First-principles data

[SCAN] WMo₃ in P2/m, #10, +3% biaxial strain in the (001) plane: calculated VBM–CBM gap = 0.00 eV